First-principles data

[HSE06 on r²SCAN geometries] InGaZnO₄ (amorphous, low density, 5.53 g/cm³), Zn atom (bonded to 4 O; 3.47 Å from the defect) at an O vacancy holding two H (charge 0; as two H on metals; the missing O was bonded to 1 In and 2 Ga; nearest metals Ga at 1.6 Å, In at 2.2 Å, Ga at 2.5 Å, Zn at 2.9 Å and Ga at 3.6 Å) (remark: such values missed their lab check; a learned potential made the glass): C_Q(⁶⁷Zn) = -14.1 MHz
[r²SCAN+rVV10] anatase TiO₂:Y (2 Y replacing Ti, 1 O vacancy, 12-formula-unit cell), stress-free P1 structure, lowest-energy arrangement identified (remark: not checked against measurements): average distance from Ti to its bonded neighbors = 1.923 angstrom, minimum bond length around Ti = 1.798 angstrom, effective coordination number (ECoN) of Ti = 5.4, maximum Ti displacement from the ideal position = 0.40 angstrom, average distance from Y to its bonded neighbors = 2.210 angstrom, minimum bond length around Y = 2.125 angstrom
[harmonic transition-state theory on optB88-vdW//rev-vdW-DF2] the reaction CCHCHC* → CHCHC* + C* on Ir(111) precovered with 3.9 O per nm², 1.03 nm² cell (remark: the same calculation in rev-vdW-DF2 missed its lab check on clean surfaces' barriers): log10 of the forward rate constant in s⁻¹ at 200 °C = -4.7, log10 of the forward rate constant in s⁻¹ at 300 °C = -1.5, log10 of the forward rate constant in s⁻¹ at 400 °C = 0.7, log₁₀(k_−1/s⁻¹), reverse step, per site with θ = 1 for each reacting adsorbate, T = 300 °C = 5.6
[PBE0-D3(BJ)/SMD//B3LYP-D4] rupture of the Ti–N linkage of Ti(OH)₃-NH₂, a molecular model of the oxidised titanium nitride surface, by the F⁻ anion in aqueous medium, explicit solvation by 3 further H2O, 1 mol dm⁻³ etchant, mechanism in which the metal first coordinates the new ligand (remark: this method missed its lab check; includes the metal's uptake of water; the metal may hold too few waters): ΔG of the reactant complex vs. separated reactants (25 °C) = 6.0 kJ/mol, G_rel of the 1st TS (forming Ti–F bond, 25 °C, zero at separated reactants) = 25.5 kJ/mol, Gibbs free energy of the intermediate (bond intact, new non-water ligand on the metal) relative to the separated reactants at 25 °C = -20.2 kJ/mol, relative free energy of TS2 at 25 °C (Ti-N cleavage, separated reactants taken as zero) = -0.5 kJ/mol, Gibbs free energy of the product complex relative to the separated reactants at 25 °C = -14.9 kJ/mol
[r²SCAN+rVV10] boron-doped amorphous silica (4 B per 15 Si, Si₃₀B₈O₇₂ supercell), reaction B-O + NH3 → B-NH2 + H-O of one molecule with one B-O bond, site-averaged over 3 representative bonds (remark: barely checked against measurements; the glass is a bond-switching model; probably about 0.2 eV too low, to judge by coupled cluster on molecules; at some sites it includes the molecule's move from another atom, where it may react more easily): energy barrier relative to the most stable pre-reaction complex at the bond = 1.69 eV
[DFT (PBEsol)] AlN (space group P6₃mc, no. 186), ordered Ga-for-Al substitution (1 per 2 Al sites), wurtzite phase, neutral P3m1 AlGaN₂ cell with complete (0001) layers of Ga, sheared on the (101̄0) plane in the [1̄21̄0] direction, remaining stresses relaxed to zero: Cauchy shear stress at 1.4% shear strain = 1.60 GPa, Cauchy shear stress at 3.5% shear strain = 3.97 GPa, Cauchy shear stress at 7% shear strain = 7.74 GPa, Cauchy shear stress at 10.5% shear strain = 11.1 GPa, Cauchy shear stress at 14% shear strain = 14.0 GPa, Cauchy shear stress at 17.5% shear strain = 16.2 GPa
[r2SCAN meta-GGA] wurtzite GaN with Sc on 50% of the cation sites, (0001) film at -2% biaxial strain, one quasi-random Ga24Sc24N48 cell, uniform polarization reversal through the layered hexagonal structure (remark: not checked against measurements): activation barrier for ferroelectric switching = 308.2 meV per formula unit, energy of the polarization-reversed state with respect to the starting state, for a fixed dopant arrangement = 1.0 meV per formula unit
[HSE06 hybrid DFT] monoclinic Ga₂O₃, point defect Mn_{Ga}, charge 0, spin 2, on the Ga site with 6 O at a mean 2.00 Å, about C1 symmetry, nucleus: Ga with 6 O at 1.90 to 2.13 Å, 3.06 Å from the atom with the most spin: C_Q(⁶⁹Ga) = 11.5 MHz, asymmetry of the EFG tensor = 0.73, integrated spin magnetization in the atom's Voronoi volume = 0.003 electrons, s-orbital spin population in the atom's PAW sphere = 0.002 electrons, local p-channel spin population (PAW-sphere projection) = 0.001 electrons
[DD-RSH-CAM] 3C-SiC (space group F4̄3m, no. 216), point defect K_{Si}: zero-phonon line energy E_ZPL for capture of a hole by the defect with charge 0 = 1.54 eV, structural relaxation energy after a defect of charge 0 captures a hole = 0.16 eV, peak photon energy emitted if hole capture by the 0 charge state is radiative = 1.37 eV, luminescence band width at 300 K for capture of a hole by the defect with charge 0 = 0.22 eV
[harmonic transition-state theory on rev-vdW-DF2] the reaction cyclo[CCHCHCHCHCH]* → CHCHCHCHCHC* on Ru/Si-terminated CsCl-type RuSi(110) (remark: this method missed its lab check on barriers): log10 of the forward rate constant in s⁻¹ at 200 °C = -2.6, log10 of the forward rate constant in s⁻¹ at 300 °C = 0.1, log10 of the forward rate constant in s⁻¹ at 400 °C = 2.0, log10 of the reverse rate constant in s⁻¹ at 300 °C = 8.5
[r²SCAN on r²SCAN+rVV10 geometries] a-SiCN:H with 21 at.% H (modeled as Si₄₆N₃₂C₂₆H₂₈), reaction Si-N + NH3 → Si-NH2 + H-N of one molecule with one Si-N bond, single representative site, d(Si–N) = 1.81 Å, attacked Si coordination: 3 N + 1 C, leaving N coordination: 3 Si, ∠Si–N–Si = 113° and 121° to the breaking bond (remark: not checked against measurements; the glass is a bond-switching model; this glass's gap and easiest reactions may be those of defects): energy of the pre-reaction complex relative to the gas-phase molecule and the bare glass = 0.50 eV
[RPBE//r²SCAN+rVV10] ZnCl₂(100) (δ polymorph), reaction Zn* + 2 Cl* + H(Me2amd)(g) → Zn vacancy + ZnCl(Me2amd)(g) + HCl(g) (Me2amd = N,N'-dimethylacetamidinate) at a top Zn atom (originally bonded to 4 Cl), in-plane supercell area: 1.82 nm2 (remark: r2SCAN+rVV10 missed its lab check on which materials etch): overall ΔE per removed atom = 1.80 eV
[rev-vdW-DF2] decomposition of adsorbed Ti(NH₃)Cl₂ to adsorbed TiCl₂ and adsorbed NH₃ on N/Ti-terminated TiN(100): length of the breaking Ti-N bond in the transition state = 2.60 angstrom, magnitude of the TS imaginary frequency with the slab atoms held fixed = 104 cm^-1, Bader charge on the adsorbate in the transition state (net) = -0.06 e, ΔZPE‡ (forward) = -0.03 eV
[optB86b-vdW on r²SCAN geometries] WC (space group P6̄m2, no. 187), Li solute, rich limits from the elemental reference phases or the onset of spontaneous vacancy formation, neglecting secondary compound phases (remark: not checked against measurements): equilibrium activation energy for diffusion by the interstitial mechanism, relative to its most stable site (W-rich limit) = 5.06 eV, equilibrium activation energy for diffusion by the interstitial mechanism, relative to its most stable site (C-rich limit) = 5.06 eV
[HSE06-D3(BJ)//r²SCAN+rVV10] F-covered bixbyite In₂O₃(111) with 3.4 F atoms per nm², reaction In(NMe2)* + 2 F* → In vacancy + InF2(NMe2)(g) at a top In atom (originally bonded to 3 O and 3 F), in-plane supercell area: 1.78 nm2 (remark: not checked against measurements): energy to desorb the etch product = 5.84 eV
[scalar-relativistic r²SCAN] Mg–Te pair (neutral atoms, isolated), lowest electronic state identified (remark: the basis may hold a barely bound electron too tightly): energy gap between the two lowest electronic configurations found at 0.4 Å = 0.37 eV
[DLPNO-CCSD(T)/CBS//B3LYP-D4 plus ωB97M-V/SMD solvation with no outer waters] aqueous-phase complexation reaction Ti(OH)₄(H₂O)₂ + C₄H₇NO₄ ⇌ Ti(C₄H₅NO₄)(OH)₂(H₂O) + 3 H₂O, ligand, in any protonation state: iminodiacetate (remark: not checked against measurements, and ωB97M-V/SMD's mean absolute error on binding constants is 8.1 log units): log K at 25 °C = 16.7
[r²SCAN + T-matrix and Boltzmann transport] α-Al₂O₃ (space group R3̄c, no. 167), point defect In_{Al}, defect charge -2, In in a relaxed off-site position, scattering by free carriers excluded, 1e20 defects per cm³, mean over crystal directions (remark: this method missed its lab check on dopants that give free carriers; the defect's scattering is probably a little low; may not be converged in the phonon mesh): phonon thermal conductivity at 200 K = 38.7 W m-1 K-1, phonon thermal conductivity at 400 K = 19.3 W m-1 K-1, phonon thermal conductivity at 600 K = 13.7 W m-1 K-1
[r2SCAN meta-GGA] amorphous multicomponent oxide with In, Ga and Zn cations in a mole ratio of 1:1:4, O atom (bonded to 1 In, 2 Ga and 1 Zn; 3.97 Å from the defect) at an O vacancy holding one H (charge +1; as H on metal; the missing O was bonded to 1 In, 1 Ga and 1 Zn; nearest metals In at 1.8 Å, Zn at 2.5 Å, Ga at 2.6 Å, In at 3.2 Å and Zn at 3.4 Å) (remark: not checked against measurements; a learned potential made the glass; without the cell's charged background, about 0.2 eV higher per unit of positive charge; with the core hole its sign may differ): O 1s binding energy shift in the initial-state approximation, relative to the O mean in the pristine film = 0.96 eV, O 1s BE shift (initial state only, same atom, defective minus pristine) = 0.20 eV
[ωB97M-V//ωB97X-D3(BJ)] gaseous SiH2Me, name: dihydrido(methyl)silicon (remark: not checked against measurements): IE_v = 8.05 eV, adiabatic IP = 7.20 eV, VEA = 0.62 eV, anion vertical electron detachment energy (VEDE) = 1.66 eV
[r2SCAN meta-GGA] defect of charge +2 consisting of holes self-trapped as a peroxide in an amorphous oxide of indium, gallium and zinc in the atomic ratio 2:3:1, on atoms at most a few Å from an O site at the VB maximum, starting bond distances to Ga/Zn/In = 1.86/1.88/2.06 Å (remark: a learned potential made the glass; not checked against measurements, and a related check on crystals missed; one site in one model; includes a lasting rearrangement of the glass; the holes would rather be in the valence band): E_c − ε(+2/0) = 1.75 eV, ε(+2/0) − E_v = -0.21 eV
[optB88-vdW//rev-vdW-DF2] MoCl₅* → MoCl₄* + Cl* on Mo(110) precovered with 5.3 Cl/nm², periodic surface cell of 1.12 square nanometres (remark: the same calculation in rev-vdW-DF2 missed its lab check on clean surfaces' barriers; the layer rearranges into a higher form than its reference, and a lower one may exist; the barrier may be too low, as DFT didn't follow the whole path): energy of the activated complex relative to the reactant in the gas phase = -4.17 eV
[scalar-relativistic LDA] an isolated pair of neutral Ne and Pd atoms, lowest electronic state found, relative to the separate atoms (remark: not checked against measurements): pair interaction energy at an interatomic distance of 1.8 Å = 1.156 eV, pair interaction energy at an interatomic distance of 2 Å = 0.315 eV, pair interaction energy at an interatomic distance of 2.2 Å = 0.029 eV, pair interaction energy at an interatomic distance of 2.4 Å = -0.060 eV, pair interaction energy at an interatomic distance of 2.6 Å = -0.078 eV
[transition-state theory on optB88-vdW//r²SCAN+rVV10] native cobalt oxide, modelled as wurtzite CoO(0001) with 5.7 bridging OH/nm², HfCl4 adsorbed on a full inhibitor layer of butanethiol (bound by BuSH + OH* → C4H9S* + H2O; 5.7 per nm²), 1.40 nm² periodic slab model (remark: not checked against measurements; this method nearly closes the oxide's gap; with estimated vibrations): log10(k_des/s⁻¹) for molecular desorption at 150 °C = 12.7
[scalar-relativistic r²SCAN] an isolated pair of neutral Cl and Ni atoms, lowest electronic state found: energy of the HOMO with the atoms 1.1 Å apart = -5.89 eV, energy of the HOMO with the atoms 1.2 Å apart = -5.56 eV, energy of the HOMO with the atoms 1.3 Å apart = -5.35 eV, energy of the HOMO with the atoms 1.4 Å apart = -5.21 eV, energy of the HOMO with the atoms 1.5 Å apart = -5.14 eV, energy of the HOMO with the atoms 1.6 Å apart = -5.12 eV
[r²SCAN+rVV10//rev-vdW-DF2] surface reaction MoO(ads) → Mo(ads) + O(ads) on hexagonal MoSi₂(101̄1) with Si termination (remark: this method puts whole depositions too far uphill): ΔE_r (each adsorbed species calculated separately) = 0.46 eV
[HISS] F on O's site in amorphous Ga-Zn oxide (Ga:Zn = 1:1), at an O site originally bonded to Ga at 1.84 Å, Ga at 1.86 Å, Zn at 1.94 Å, Fermi level at the conduction band minimum, against ½F2 and ½O2 (remark: a learned potential made the glass; not checked against measurements; one site in one model): E^f (q = +1) = 0.41 eV, E^f (q = -1) = 0.66 eV
[harmonic transition-state theory on rev-vdW-DF2] dissociation of adsorbed SiClF into adsorbed SiF and Cl on the Si/Ti-terminated Ti₅Si₃(0001) surface (remark: this method missed its lab check on barriers; the program warned about an electronic state; the barrier may be too low, as DFT didn't follow the whole path): log10 of the forward rate constant in s⁻¹ at 200 °C = 8.2, log10 of the forward rate constant in s⁻¹ at 300 °C = 9.1, log10 of the forward rate constant in s⁻¹ at 400 °C = 9.7, log₁₀(k_−1/s⁻¹), reverse step, per site with θ = 1 for each reacting adsorbate, T = 300 °C = 1.1
[r²SCAN-D4//ωB97X-D3(BJ)] silyl-transfer reaction TiCl₄ + Si₂H₆ → Ti(SiH₃)Cl₃ + SiH₃Cl in the gas phase (remark: not checked against measurements): activation enthalpy ΔH‡ at 298 K for the singlet pathway from isolated reactants = 168.8 kJ/mol
[r2SCAN meta-GGA] H interstitial near the interfaces of Hf₀.₅Zr₀.₅O₂ on SiO₂ on Si(001), 0.3 Å into the amorphous SiO2 from interface 4, the lower (001) face of Si against SiO2, bonded to 1 O at charge +1, bonded to 1 Si at charge -1, Fermi level at the VBM of Si, against H2 molecules (remark: one site in one model; its depth differs with its charge; not checked against measurements): defect formation energy E_f for q = -1 = 1.05 eV
[a collision-limit estimate on PBE0-D3(BJ)] the gas-phase reaction CrCl → Cr + Cl (remark: not checked against measurements): upper-bound log10 k(p→∞) at 200 °C, with k in s⁻¹ = -26.1, upper-bound log10 k(p→∞) at 300 °C, with k in s⁻¹ = -19.0, upper-bound log10 k(p→∞) at 400 °C, with k in s⁻¹ = -14.0
[HSE06 at r²SCAN's lattice] diamond cubic Si, nearest-neighbor In_{Si}–Siᵢ pair, trigonal C_3v center, charge q = +1: Si–In bond length at the defect (64-site supercell, single k-point) = 2.495 angstrom